Relaxed structures from a DFT study of Mn substituting for Si at the coincidence interface of B20 CoSi(001) with O-terminated α-quartz SiO2(0001)

They can include metastable forms and reference structures, such as a clean host or a free molecule. Learned potentials proposed many of the starting structures, and made any amorphous part.

A slab (Co81MnO84Si115, net moment 23.4 μB), relaxed in r2SCAN with the first 53 atoms held:
281
Lattice="8.7644 0 0 -4.3822 17.5288 0 0 0 35.24" pbc="T T F"
Si 1.779 1.91 15.223
Si 1.935 6.838 15.227
Si 5.923 9.866 15.174
Si 1.665 12.05 15.224
Si -2.712 14.77 15.237
Si 5.79 0.029 15.268
Si 5.902 5.007 15.296
O 5.599 11.293 15.894
O 2.257 5.487 15.989
O 2.32 0.68 16.086
O -2.026 13.551 16.119
O 5.605 1.396 16.151
O 0.958 2.953 16.174
O -3.425 15.816 16.23
O 1.158 16.252 16.186
O 5.63 6.295 16.271
O 6.083 8.739 16.335
O 1.351 13.187 16.349
O 1.503 8 16.36
O 1.635 10.843 16.373
O 6.093 3.86 16.478
Si -2.283 12.115 17.011
Si 5.41 2.585 17.376
Si 5.689 7.503 17.513
Co 2.191 9.478 17.699
Si 1.246 11.928 17.727
Si 1.324 3.064 17.773
Si 1.353 16.142 17.834
Si -3.097 16.15 17.826
Co 2.169 0.791 17.932
Co 6.529 5.221 17.875
Co 2.159 5.287 17.875
Si 1.224 7.343 17.906
Co -2.199 9.685 18.043
Co 2.145 14.01 18.05
Co 6.538 0.801 18.093
Co -2.212 14.024 18.121
Si -0.047 0.686 18.599
Si -0.047 5.081 18.567
Si -0.059 9.455 18.641
Si 4.325 13.792 18.649
Co 3.506 2.916 18.703
Si 4.292 5.077 18.677
Si 4.324 9.534 18.676
Co -0.844 11.763 18.687
Si 4.316 0.619 18.761
Co 7.871 2.94 18.836
Co -0.959 7.318 18.767
Co 3.523 7.393 18.766
Si -0.055 13.936 18.759
Co 3.342 11.687 18.855
Co -0.933 16.084 18.909
Co 3.48 16.097 18.883
O 3.845 3.49 6.537
O -0.761 5.773 6.503
O 3.69 8.124 6.608
O -0.449 11.112 6.553
O -0.416 16.077 6.571
O 7.139 1.265 6.728
O 3.515 12.853 6.777
O 6.395 2.263 7.748
O 1.088 4.45 7.744
O 1.15 9.531 7.782
O 1.083 14.44 7.922
O 2.404 15.053 7.931
O 2.386 5.025 8.041
Si -0.184 5.531 7.992
Si 3.53 3.782 8.1
Si 3.531 8.795 8.069
O 2.456 10.093 8.082
Si -0.073 10.655 8.054
Si 3.465 13.756 8.11
Si -0.1 15.621 8.084
Si 7.648 1.361 8.265
O 4.852 14.468 8.531
O 0.298 1.997 8.613
O 4.866 9.465 8.675
O 0.429 6.809 8.759
O -1.314 9.945 8.798
O -1.335 14.912 8.838
O 2.892 2.528 8.909
O 4.756 4.415 8.936
O 7.413 4.904 8.919
O 0.468 11.811 9.04
O 0.445 16.803 9.044
O 3.003 7.636 9.069
O 7.359 0.178 9.309
O 2.983 12.823 9.342
Si 6.144 9.564 9.646
Si -2.714 14.6 9.6
Si 1.506 2.204 9.67
Si 6.115 4.525 9.794
Si 1.614 7.202 9.771
Si 1.656 12.229 10.035
Si 1.661 17.111 10.047
O 6.435 8.154 10.388
O -2.515 13.231 10.439
O 1.637 0.855 10.526
O 6.431 3.107 10.526
O 1.103 8.47 10.635
O 1.17 3.425 10.674
O -3.09 15.767 10.65
O 1.899 5.988 10.796
O 5.816 10.659 10.796
O 2.121 15.776 10.828
O 5.871 5.642 10.946
O 2.117 10.944 10.902
O 5.526 0.692 11.109
O 1.065 13.346 11.056
Si -2.834 12.091 11.518
Si -2.982 17.126 11.493
Si 1.474 4.68 11.625
Si 6.088 7.114 11.56
Si 1.508 9.652 11.632
Si 5.981 2.113 11.722
Si 1.545 14.667 11.843
O 4.737 7.594 12.314
O 4.556 12.424 12.313
O 0.132 10.045 12.376
O 4.412 17.273 12.369
O 4.738 2.747 12.519
O 0.106 4.936 12.454
O -1.688 17.077 12.458
O 2.696 4.411 12.643
O -1.652 12.007 12.639
O 0.277 15.27 12.624
O 7.241 1.889 12.716
O -1.48 7.05 12.665
O 2.623 9.182 12.694
O 2.722 14.284 12.887
Si 8.183 0.791 13.449
Si 3.841 8.4 13.371
Si -0.636 11.01 13.387
Si -0.648 16.325 13.415
Si 3.781 3.595 13.49
Si -0.536 6.008 13.468
Si 3.834 13.28 13.467
O 0.699 1.52 14.086
O 0.284 17.456 14.11
O 0.655 6.791 14.222
O 4.75 9.492 14.162
O 0.443 11.906 14.204
O 4.72 4.652 14.303
O 4.942 14.136 14.266
O -1.427 10.052 14.434
O 3.053 2.634 14.54
O 3.241 7.38 14.456
O 3.069 12.245 14.479
O -1.495 15.453 14.475
O 7.267 0.054 14.585
O 7.303 5.21 14.55
Co 1.252 2.032 20.023
Si 6.475 4.247 20.004
Si 2.147 4.277 20.015
Co 5.619 6.396 20.032
Si 2.136 8.65 20.029
Co 1.222 10.749 19.997
Co 5.621 2.048 20.085
Co 1.255 6.409 20.052
Si 6.48 8.628 20.067
Co 5.624 10.806 20.121
Si -2.288 12.99 20.099
Si 2.109 13.036 20.116
Co -3.167 15.181 20.122
Si -2.28 17.412 20.116
Si 2.131 17.413 20.126
Co 1.239 15.19 20.171
Si 3.477 2.073 20.884
Si 7.875 2.069 20.9
Co 4.374 4.193 20.945
Si -0.892 6.438 20.856
Si 3.49 6.447 20.874
Si -0.912 10.833 20.864
Si 3.485 10.826 20.916
Si 3.489 15.205 20.948
Co 0.024 4.188 20.962
Co 0.006 8.587 20.973
Co 4.383 8.583 20.979
Co 0.008 12.946 21.003
Co 4.359 12.95 21.039
Si -0.916 15.203 20.97
Co 0.009 17.35 21.044
Co 4.376 17.356 21.034
Co 2.179 5.113 22.211
Co 6.564 5.111 22.175
Co -2.204 9.503 22.227
Co 2.176 9.522 22.219
Co 2.166 0.758 22.254
Co 6.572 0.761 22.27
Si 1.31 2.881 22.298
Si 5.668 2.889 22.288
Si 1.311 7.249 22.265
Si 5.694 7.249 22.27
Si 1.286 11.631 22.323
Si 5.7 11.646 22.335
Co -2.216 13.877 22.275
Co 2.191 13.881 22.283
Si -3.093 16.02 22.344
Si 1.297 16.03 22.373
Co 7.792 2.952 23.146
Si -0.072 5.087 23.073
Si 4.311 5.071 23.087
Co -0.939 7.319 23.121
Co 3.447 7.304 23.124
Si -0.086 9.466 23.116
Si 4.32 9.451 23.12
Si -0.074 13.84 23.138
Si -0.073 0.695 23.168
Si 4.274 0.69 23.176
Co 3.443 2.925 23.166
Co -0.932 11.681 23.189
Co 3.413 11.703 23.197
Si 4.323 13.832 23.177
Co -0.972 16.106 23.188
Co 3.424 16.076 23.206
Co 5.608 2.013 24.415
Co 1.252 6.371 24.396
Co 5.637 6.383 24.402
Co 1.281 10.714 24.444
Co 1.239 2.024 24.454
Si 2.127 4.235 24.48
Si 6.51 4.267 24.511
Si 2.155 8.594 24.461
Si 6.525 8.623 24.5
Co 5.628 10.759 24.456
Co 1.297 15.129 24.474
Co -3.152 15.156 24.495
Si -2.24 12.997 24.574
Si 2.142 12.959 24.642
Si -2.291 17.383 24.62
Si 2.105 17.389 24.605
Si -0.926 15.152 25.206
Si 3.473 2.077 25.343
Si 7.878 2.117 25.299
Co -0.01 4.245 25.311
Co 4.384 4.224 25.327
Si 3.532 6.442 25.298
Si -0.88 6.467 25.286
Co 0.014 8.578 25.325
Co 4.395 8.565 25.326
Co -0.029 13.028 25.333
Si 3.499 10.807 25.375
Si -0.792 10.869 25.423
Co 4.405 12.939 25.403
Si 3.525 15.123 25.413
Co 4.303 17.395 25.37
Co -0.033 17.353 25.462
Co 6.493 1.01 26.645
Co 2.167 5.135 26.558
Co 6.559 5.219 26.602
Co 2.208 9.388 26.592
Co -2.194 9.52 26.587
Co 2.14 0.806 26.711
Si 1.303 7.199 26.67
Co 2.158 13.724 26.845
Co -2.201 13.925 26.774
Co 2.197 16.283 26.792
Si 1.254 2.981 26.9
Si 5.669 7.314 26.903
Co 1.124 11.464 26.929
Si 5.743 11.623 26.933
Si 5.634 3.09 26.979
Co 0.212 15.157 27.099
Co -3.914 16.042 27.336
Si -0.116 0.866 27.447
Si -1.634 16.293 27.381
Si 4.371 0.9 27.504
Co 3.439 3.021 27.462
Co 7.846 3.055 27.456
Si -0.059 5.155 27.501
Si 4.298 5.173 27.513
Co 3.45 7.327 27.466
Co -0.833 7.384 27.515
Si 4.383 9.452 27.534
Si -0.128 9.585 27.513
Co 3.517 11.593 27.496
Si -0.277 13.033 27.613
Si 4.438 13.655 27.63
Si 2.875 15.214 28.61
Si 2.122 10.428 28.778
Mn 1.419 8.084 28.973

A slab (Co81MnO84Si115, net moment 22.1 μB), relaxed in r2SCAN with the first 53 atoms held:
281
Lattice="8.7644 0 0 -4.3822 17.5288 0 0 0 35.24" pbc="T T F"
Si 1.779 1.91 15.223
Si 1.935 6.838 15.227
Si 5.923 9.866 15.174
Si 1.665 12.05 15.224
Si -2.712 14.77 15.237
Si 5.79 0.029 15.268
Si 5.902 5.007 15.296
O 5.599 11.293 15.894
O 2.257 5.487 15.989
O 2.32 0.68 16.086
O -2.026 13.551 16.119
O 5.605 1.396 16.151
O 0.958 2.953 16.174
O -3.425 15.816 16.23
O 1.158 16.252 16.186
O 5.63 6.295 16.271
O 6.083 8.739 16.335
O 1.351 13.187 16.349
O 1.503 8 16.36
O 1.635 10.843 16.373
O 6.093 3.86 16.478
Si -2.283 12.115 17.011
Si 5.41 2.585 17.376
Si 5.689 7.503 17.513
Co 2.191 9.478 17.699
Si 1.246 11.928 17.727
Si 1.324 3.064 17.773
Si 1.353 16.142 17.834
Si -3.097 16.15 17.826
Co 2.169 0.791 17.932
Co 6.529 5.221 17.875
Co 2.159 5.287 17.875
Si 1.224 7.343 17.906
Co -2.199 9.685 18.043
Co 2.145 14.01 18.05
Co 6.538 0.801 18.093
Co -2.212 14.024 18.121
Si -0.047 0.686 18.599
Si -0.047 5.081 18.567
Si -0.059 9.455 18.641
Si 4.325 13.792 18.649
Co 3.506 2.916 18.703
Si 4.292 5.077 18.677
Si 4.324 9.534 18.676
Co -0.844 11.763 18.687
Si 4.316 0.619 18.761
Co 7.871 2.94 18.836
Co -0.959 7.318 18.767
Co 3.523 7.393 18.766
Si -0.055 13.936 18.759
Co 3.342 11.687 18.855
Co -0.933 16.084 18.909
Co 3.48 16.097 18.883
O 3.844 3.488 6.538
O -0.761 5.772 6.505
O 3.69 8.123 6.611
O -0.446 11.11 6.555
O -0.42 16.076 6.573
O 7.14 1.265 6.731
O 3.512 12.852 6.78
O 1.089 4.451 7.749
O 6.397 2.263 7.751
O 1.15 9.531 7.79
O 1.085 14.443 7.925
O 2.407 15.056 7.934
O 2.389 5.028 8.037
Si -0.182 5.533 7.993
Si 3.532 3.784 8.101
Si 3.533 8.797 8.07
O 2.458 10.095 8.079
Si -0.072 10.657 8.056
Si 3.466 13.758 8.113
Si -0.1 15.625 8.085
Si 7.65 1.363 8.267
O 4.855 14.468 8.531
O 0.301 1.999 8.614
O 4.868 9.467 8.674
O 0.432 6.813 8.757
O -1.312 9.95 8.803
O -1.333 14.918 8.845
O 2.895 2.533 8.914
O 4.76 4.419 8.933
O 7.416 4.907 8.924
O 0.47 11.816 9.039
O 0.449 16.809 9.041
O 3.005 7.64 9.074
O 7.363 0.18 9.313
O 2.986 12.824 9.345
Si 6.144 9.566 9.648
Si -2.713 14.6 9.603
Si 1.509 2.203 9.672
Si 6.116 4.527 9.796
Si 1.616 7.201 9.772
Si 1.659 12.228 10.035
Si 1.663 17.112 10.047
O 6.436 8.156 10.389
O -2.511 13.228 10.437
O 1.642 0.847 10.518
O 6.43 3.109 10.527
O 1.103 8.461 10.645
O 1.17 3.416 10.684
O -3.093 15.761 10.658
O 1.901 5.979 10.789
O 5.812 10.66 10.8
O 2.119 15.775 10.826
O 5.869 5.644 10.948
O 2.118 10.938 10.896
O 5.529 0.692 11.111
O 1.069 13.342 11.06
Si -2.836 12.092 11.518
Si -2.984 17.126 11.494
Si 1.472 4.678 11.627
Si 6.086 7.117 11.561
Si 1.507 9.651 11.633
Si 5.979 2.115 11.723
Si 1.544 14.668 11.844
O 4.733 7.599 12.31
O 4.552 12.43 12.309
O 0.129 10.05 12.371
O 4.408 17.281 12.364
O 4.732 2.749 12.515
O 0.102 4.941 12.45
O -1.693 17.08 12.463
O 2.691 4.415 12.649
O -1.657 12.008 12.643
O 0.273 15.272 12.619
O 7.236 1.895 12.721
O -1.485 7.053 12.669
O 2.619 9.188 12.701
O 2.72 14.29 12.892
Si 8.181 0.795 13.449
Si 3.839 8.402 13.371
Si -0.638 11.012 13.387
Si -0.65 16.325 13.415
Si 3.779 3.596 13.491
Si -0.538 6.01 13.468
Si 3.832 13.283 13.466
O 0.699 1.522 14.086
O 0.285 17.455 14.109
O 0.655 6.792 14.223
O 4.75 9.492 14.163
O 0.442 11.906 14.204
O 4.721 4.652 14.303
O 4.941 14.137 14.266
O -1.427 10.051 14.434
O 3.054 2.633 14.541
O 3.241 7.379 14.455
O 3.068 12.246 14.477
O -1.494 15.452 14.476
O 7.267 0.054 14.585
O 7.304 5.21 14.551
Co 1.253 2.038 20.019
Si 6.479 4.247 20.01
Si 2.15 4.274 20.017
Co 5.62 6.391 20.039
Si 2.137 8.648 20.025
Co 1.222 10.751 19.989
Co 5.625 2.051 20.087
Co 1.253 6.398 20.06
Si 6.476 8.624 20.066
Co 5.618 10.806 20.11
Si -2.292 12.992 20.094
Si 2.106 13.041 20.114
Co -3.171 15.183 20.123
Si -2.281 17.414 20.118
Si 2.132 17.414 20.13
Co 1.236 15.193 20.169
Si -0.919 10.828 20.847
Si 3.478 2.072 20.884
Si 7.879 2.067 20.905
Si -0.893 6.436 20.863
Si 3.496 6.448 20.878
Si 3.483 10.824 20.91
Co 0.028 4.188 20.975
Co 4.38 4.192 20.955
Co 0.011 8.577 20.956
Co 4.383 8.579 20.977
Co -0.001 12.954 20.992
Co 4.354 12.958 21.03
Si -0.916 15.209 20.977
Si 3.482 15.213 20.953
Co 0.011 17.35 21.046
Co 4.375 17.357 21.033
Co 2.164 0.759 22.25
Co 2.185 5.117 22.212
Co 6.574 5.113 22.188
Co -2.214 9.494 22.218
Co 2.174 9.518 22.212
Co 6.572 0.764 22.276
Si 1.316 2.879 22.302
Si 5.679 2.887 22.301
Si 1.311 7.247 22.273
Si 5.697 7.249 22.285
Si 1.289 11.641 22.285
Si 5.677 11.635 22.313
Co -2.233 13.88 22.262
Co 2.172 13.888 22.276
Si -3.087 16.03 22.35
Si 1.281 16.028 22.388
Si -0.064 5.085 23.097
Si 4.326 5.08 23.098
Co -0.937 7.316 23.139
Co 3.452 7.3 23.136
Si 4.322 9.442 23.119
Si -0.08 9.454 23.073
Co -0.942 11.674 23.132
Si -0.1 13.838 23.147
Si -0.066 0.693 23.174
Si 4.278 0.706 23.16
Co 3.452 2.947 23.157
Co 7.802 2.948 23.168
Co 3.394 11.704 23.171
Si 4.295 13.848 23.163
Co -0.968 16.075 23.217
Co 3.408 16.09 23.215
Co 5.642 2.013 24.444
Co 1.262 6.383 24.416
Co 5.653 6.381 24.427
Si 2.156 8.618 24.442
Co 1.264 10.748 24.395
Co 5.631 10.748 24.439
Co 1.261 2.026 24.456
Si 2.144 4.244 24.503
Si 6.535 4.265 24.535
Si 6.517 8.612 24.535
Si -2.273 12.99 24.482
Co -3.153 15.144 24.47
Co 1.233 15.107 24.494
Si 2.112 12.979 24.628
Si 2.099 17.347 24.641
Si -2.284 17.372 24.606
Si -0.854 10.781 25.24
Si 3.484 2.09 25.323
Si 7.908 2.066 25.321
Co 0.018 4.229 25.338
Co 4.405 4.231 25.344
Si 3.543 6.448 25.32
Si -0.853 6.464 25.321
Co -0.001 8.629 25.301
Si 3.488 10.831 25.314
Co -0.099 12.935 25.323
Co 4.387 12.943 25.341
Co -0.084 17.416 25.344
Co 4.392 8.557 25.363
Si -0.891 15.179 25.402
Si 3.51 15.221 25.418
Co 4.336 17.363 25.371
Co 2.223 9.489 26.542
Co 2.203 5.157 26.597
Co 6.591 5.202 26.627
Si 1.337 7.342 26.597
Co -2.261 13.76 26.645
Co 2.231 0.783 26.713
Co 6.585 0.838 26.669
Co -2.14 9.555 26.671
Co 2.296 13.864 26.742
Si 5.565 11.56 26.793
Si 1.317 2.939 26.883
Si 5.705 3.023 26.929
Co 1.177 11.645 26.942
Co -3.119 16.021 26.933
Co 1.215 16.14 26.898
Si 5.69 7.315 26.958
Co 7.884 2.973 27.435
Si -0.969 12.028 27.432
Si 0.029 0.833 27.476
Si 4.465 0.913 27.476
Co 3.51 3.016 27.462
Si 4.352 5.172 27.525
Co 3.423 7.318 27.507
Co -0.798 7.359 27.514
Co 3.448 11.645 27.473
Co 0.096 14.142 27.465
Si -0.052 5.064 27.589
Si 0.047 9.495 27.554
Si 4.342 9.451 27.554
Si 4.419 13.777 27.556
Si -0.988 16.273 27.653
Mn 3.33 16.094 27.932
Si 1.512 6.425 28.74
Si 2.07 10.348 28.759

A slab (Co81O84Si116, net moment 20.8 μB), relaxed in r2SCAN with the first 53 atoms held:
281
Lattice="8.7644 0 0 -4.3822 17.5288 0 0 0 35.24" pbc="T T F"
Si 1.779 1.91 15.223
Si 1.935 6.838 15.227
Si 5.923 9.866 15.174
Si 1.665 12.05 15.224
Si -2.712 14.77 15.237
Si 5.79 0.029 15.268
Si 5.902 5.007 15.296
O 5.599 11.293 15.894
O 2.257 5.487 15.989
O 2.32 0.68 16.086
O -2.026 13.551 16.119
O 5.605 1.396 16.151
O 0.958 2.953 16.174
O -3.425 15.816 16.23
O 1.158 16.252 16.186
O 5.63 6.295 16.271
O 6.083 8.739 16.335
O 1.351 13.187 16.349
O 1.503 8 16.36
O 1.635 10.843 16.373
O 6.093 3.86 16.478
Si -2.283 12.115 17.011
Si 5.41 2.585 17.376
Si 5.689 7.503 17.513
Co 2.191 9.478 17.699
Si 1.246 11.928 17.727
Si 1.324 3.064 17.773
Si 1.353 16.142 17.834
Si -3.097 16.15 17.826
Co 2.169 0.791 17.932
Co 6.529 5.221 17.875
Co 2.159 5.287 17.875
Si 1.224 7.343 17.906
Co -2.199 9.685 18.043
Co 2.145 14.01 18.05
Co 6.538 0.801 18.093
Co -2.212 14.024 18.121
Si -0.047 0.686 18.599
Si -0.047 5.081 18.567
Si -0.059 9.455 18.641
Si 4.325 13.792 18.649
Co 3.506 2.916 18.703
Si 4.292 5.077 18.677
Si 4.324 9.534 18.676
Co -0.844 11.763 18.687
Si 4.316 0.619 18.761
Co 7.871 2.94 18.836
Co -0.959 7.318 18.767
Co 3.523 7.393 18.766
Si -0.055 13.936 18.759
Co 3.342 11.687 18.855
Co -0.933 16.084 18.909
Co 3.48 16.097 18.883
O 3.844 3.486 6.537
O -0.762 5.768 6.504
O 3.687 8.124 6.612
O -0.452 11.11 6.557
O -0.421 16.074 6.574
O 7.14 1.263 6.73
O 3.517 12.851 6.784
O 6.397 2.261 7.749
O 1.089 4.448 7.75
O 1.148 9.533 7.79
O 1.084 14.442 7.925
O 2.405 15.055 7.935
O 2.389 5.027 8.035
Si -0.182 5.532 7.992
Si 3.532 3.783 8.1
Si 3.531 8.797 8.072
O 2.456 10.096 8.081
Si -0.074 10.658 8.058
Si 3.467 13.758 8.115
Si -0.1 15.623 8.087
Si 7.65 1.361 8.267
O 4.853 14.472 8.535
O 0.3 1.999 8.614
O 4.867 9.466 8.674
O 0.431 6.814 8.753
O -1.313 9.951 8.808
O -1.334 14.918 8.847
O 2.894 2.532 8.914
O 4.761 4.416 8.931
O 7.417 4.906 8.925
O 0.468 11.817 9.039
O 0.449 16.807 9.043
O 3.003 7.64 9.075
O 7.362 0.179 9.313
O 2.985 12.824 9.346
Si 6.142 9.564 9.65
Si -2.713 14.598 9.605
Si 1.508 2.2 9.671
Si 6.117 4.526 9.795
Si 1.613 7.2 9.771
Si 1.658 12.227 10.036
Si 1.664 17.111 10.048
O 6.434 8.153 10.387
O -2.512 13.222 10.433
O 1.641 0.84 10.512
O 6.43 3.107 10.526
O 1.1 8.46 10.645
O 1.171 3.41 10.688
O -3.09 15.754 10.667
O 1.896 5.976 10.785
O 5.809 10.655 10.804
O 2.121 15.773 10.826
O 5.868 5.641 10.947
O 2.116 10.936 10.895
O 5.53 0.69 11.113
O 1.069 13.341 11.063
Si -2.838 12.09 11.519
Si -2.984 17.124 11.494
Si 1.472 4.675 11.626
Si 6.086 7.114 11.56
Si 1.506 9.649 11.633
Si 5.979 2.114 11.723
Si 1.544 14.668 11.844
O 4.735 7.596 12.313
O 4.552 12.432 12.309
O 0.13 10.049 12.373
O 4.408 17.281 12.363
O 4.732 2.748 12.514
O 0.104 4.938 12.452
O -1.694 17.084 12.465
O 2.694 4.416 12.647
O -1.657 12.007 12.642
O 0.271 15.274 12.617
O 7.237 1.895 12.722
O -1.483 7.051 12.667
O 2.621 9.185 12.698
O 2.718 14.29 12.894
Si 8.18 0.795 13.449
Si 3.84 8.402 13.371
Si -0.637 11.011 13.387
Si -0.65 16.327 13.415
Si 3.78 3.596 13.49
Si -0.537 6.008 13.468
Si 3.832 13.283 13.467
O 0.698 1.521 14.087
O 0.284 17.456 14.11
O 0.656 6.791 14.222
O 4.75 9.493 14.162
O 0.441 11.906 14.205
O 4.721 4.651 14.303
O 4.941 14.137 14.267
O -1.427 10.051 14.434
O 3.052 2.634 14.54
O 3.241 7.38 14.456
O 3.068 12.245 14.477
O -1.494 15.451 14.475
O 7.267 0.054 14.585
O 7.304 5.21 14.551
Co 1.253 2.034 20.028
Si 2.149 4.279 20.022
Si 6.48 4.25 20.013
Co 5.62 6.392 20.045
Si 2.135 8.646 20.03
Co 1.221 10.749 19.992
Co 5.623 2.05 20.086
Co 1.255 6.403 20.06
Si 6.477 8.623 20.071
Co 5.617 10.801 20.116
Si -2.295 12.987 20.093
Si 2.107 13.038 20.113
Co -3.166 15.187 20.116
Si -2.284 17.41 20.106
Si 2.136 17.417 20.125
Co 1.237 15.196 20.165
Si -0.919 10.823 20.849
Si 3.48 2.085 20.881
Si 7.881 2.075 20.905
Si -0.892 6.438 20.867
Si 3.491 6.448 20.884
Si 3.479 10.82 20.911
Si 3.489 15.205 20.942
Co 0.025 4.19 20.976
Co 4.379 4.197 20.957
Co 0.008 8.577 20.963
Co 4.382 8.576 20.984
Co 0 12.949 20.991
Co 4.348 12.95 21.027
Si -0.918 15.2 20.969
Co 0.004 17.349 21.047
Co 4.382 17.359 21.033
Co 2.181 0.752 22.236
Co 2.182 5.117 22.228
Co 6.571 5.113 22.195
Co -2.218 9.497 22.228
Co 2.173 9.517 22.223
Co 6.577 0.77 22.265
Si 1.315 2.886 22.309
Si 5.677 2.893 22.3
Si 1.306 7.243 22.281
Si 5.692 7.246 22.298
Si 1.288 11.638 22.286
Si 5.673 11.632 22.318
Co -2.22 13.872 22.266
Co 2.18 13.888 22.278
Si -3.073 16.02 22.334
Si 1.295 16.033 22.363
Si 4.293 0.716 23.147
Si -0.067 5.083 23.104
Si 4.32 5.077 23.108
Si -0.084 9.446 23.08
Si 4.317 9.441 23.129
Co -0.948 11.674 23.143
Si -0.095 13.83 23.143
Si 4.316 13.842 23.149
Si -0.065 0.697 23.163
Co 3.45 2.937 23.167
Co 7.799 2.95 23.172
Co -0.943 7.313 23.155
Co 3.446 7.301 23.15
Co 3.391 11.705 23.18
Co -0.952 16.102 23.226
Co 3.421 16.084 23.19
Co 5.641 2.008 24.439
Co 1.253 6.38 24.433
Co 5.645 6.378 24.448
Co 1.252 10.753 24.399
Co 1.255 2.017 24.455
Si 2.136 4.242 24.506
Si 6.528 4.262 24.542
Si 2.149 8.621 24.459
Co 5.618 10.752 24.451
Si -2.275 12.997 24.505
Co 1.238 15.126 24.459
Co -3.123 15.158 24.464
Si 6.509 8.612 24.556
Si 2.101 12.98 24.631
Si -2.285 17.366 24.609
Si 2.124 17.362 24.599
Si -0.867 10.776 25.236
Si 7.897 2.049 25.321
Si 3.483 2.068 25.329
Si 3.535 6.445 25.336
Si -0.863 6.452 25.341
Co -0.013 8.63 25.318
Si 3.479 10.84 25.327
Co -0.11 12.93 25.324
Co 4.376 12.968 25.338
Si 3.557 15.179 25.333
Co -0.026 17.385 25.331
Co 0.008 4.209 25.358
Co 4.396 4.213 25.358
Co 4.386 8.566 25.386
Si -0.825 15.159 25.416
Co 4.323 17.344 25.362
Co 6.564 0.808 26.646
Co 2.196 5.144 26.611
Co 6.579 5.173 26.646
Si 1.333 7.347 26.608
Co 2.206 9.51 26.556
Co 2.209 0.743 26.684
Co -2.141 9.593 26.697
Co -2.249 13.828 26.665
Co 2.241 13.962 26.706
Si 5.524 11.589 26.797
Si 1.315 2.917 26.872
Si 5.688 2.97 26.936
Si 5.684 7.312 26.967
Co 1.168 11.718 26.969
Co 0.888 16.106 27.079
Co -3.494 16.003 27.227
Si -1.027 11.966 27.431
Si 0.029 0.763 27.489
Si 4.396 0.817 27.485
Co 7.883 2.916 27.461
Co 3.497 2.974 27.473
Si 4.341 5.146 27.534
Co -0.809 7.348 27.523
Co 3.418 7.314 27.519
Co 3.425 11.698 27.492
Si 4.383 13.839 27.541
Si 3.049 16.239 27.533
Si -0.068 5.032 27.605
Si 0.048 9.485 27.579
Si 4.315 9.473 27.572
Co 0.03 14.008 27.623
Si -1.307 16.136 27.657
Si 1.476 6.423 28.746
Si 2.032 10.39 28.774
